Calculated properties

## scandium molybdenum oxide (ScMoO4) (#2), spin polarization neglected
DFT-r2SCAN results
volume: 11 Å³/atom